We ran r2SCAN+SOC on the neutral V_Sn defect (site 1 of 6) in ordered Sn0.375Si0.125Ge0.5 (Cm) (48-atom cell, chemical potentials of the pure elements) (remark: doubtful: it includes the strain energy of another functional's geometry) and found that its formation energy is 2.1 eV.
We ran HISS on a (0 0 1) slab of CmAs (Fm-3m) (film thickness 5.8 Å) and found that its net magnetic moment is 3.5 μB/atom.
When a (0 0 1) slab of zirconium tantalum germanide Zr2TaGe6 (C222) (film thickness 6.9 Å) is calculated with r2SCAN+rVV10, the work function is 3.8 eV.
When a (1 0 0) slab of lanthanum ruthenium iron phosphide LaRuFeP2 (I-4m2) (film thickness 5.9 Å) is calculated with HSE06 hybrid DFT, the density of states within about 0.2 eV of the Fermi level is 0.375 states/eV per atom.